Simulation summary

| Formula | System | Method | Remark | Result |
|---|---|---|---|---|
| HCOOH* → CHOH* + O* on Ir(100) | - | harmonic transition-state theory on optB88-vdW//rev-vdW-DF2 | the same calculation in rev-vdW-DF2 missed its lab check on barriers | log10 of the forward rate constant in s⁻¹ at 200 °C 5.7; log10 of the forward rate constant in s⁻¹ at 300 °C 6.8; log10 of the forward rate constant in s⁻¹ at 400 °C 7.5; base-10 logarithm of the per-site reverse rate constant in s⁻¹ at 300 °C and unit coverages 6.2; log10 of the reactive sticking coefficient at 300 °C -2.3 |
| surface step MoO2I2* + H* → MoO2I* + HI* on an Mo(110) slab carrying 10.7 preadsorbed H atoms per nm² | supercell area of 1.12 nm² | harmonic transition-state theory on RPBE//rev-vdW-DF2 | it may split as it lands; the path's real top is probably higher; only an estimate, as no saddle converged; may be too fast, as any rise to the separated fragments isn't counted | log10 of the site-normalized forward rate constant in s⁻¹ at unit coverages, 200 °C -12.5; log10 of the site-normalized forward rate constant in s⁻¹ at unit coverages, 300 °C -8.0; log10 of the site-normalized forward rate constant in s⁻¹ at unit coverages, 400 °C -4.8 |
| reaction Rh(MeCp)(chd)* → Rh(chd)* + (MeCp)* on Rh(111) precovered with 7.6 CO per nm² | 1.57 nm² cell, chd: 1,3-cyclohexadiene | harmonic transition-state theory on optB88-vdW//rev-vdW-DF2 | the same calculation in rev-vdW-DF2 missed its lab check on clean surfaces' barriers; the saddle is mainly another motion than the bond's breaking; may be too fast, as any rise to the separated fragments isn't counted | log10 of the forward rate constant in s⁻¹ at 200 °C 8.3; log10 of the forward rate constant in s⁻¹ at 300 °C 9.0; log10 of the forward rate constant in s⁻¹ at 400 °C 9.5 |
| the reaction Ru(dmpd)2* + O* → Ru(dmpd)* + CH3C(CH2)CHC(CH3)CH2O* on Ru(0001) precovered with 5.0 O per nm² | 1.59 nm² cell, dmpd: 2,4-dimethylpentadienyl | harmonic transition-state theory on r2SCAN+rVV10//rev-vdW-DF2 | the same calculation in rev-vdW-DF2 missed its lab check on clean surfaces' barriers; the barrier may be far too high, as the path may not begin at the reactant's lowest pose; the path may rise further; only an estimate, as no saddle converged; may be too fast, as any rise to the separated fragments isn't counted | log10 of the site-normalized forward rate constant in s⁻¹ at unit coverages, 200 °C 1.3; log10 of the site-normalized forward rate constant in s⁻¹ at unit coverages, 300 °C 3.6; log10 of the site-normalized forward rate constant in s⁻¹ at unit coverages, 400 °C 5.3 |